Sr4AlTaO8 (Cmmm); r²SCAN; mean phonon frequency (Sr) 144 cm-1; mean phonon frequency (Al) 403 cm-1; mean phonon frequency (Ta) 193 cm-1; mean phonon frequency (O) 407 cm-1
SrHfO3 (R-3); r²SCAN; mean phonon frequency (Sr) 143 cm-1; mean phonon frequency (Hf) 164 cm-1; mean phonon frequency (O) 419 cm-1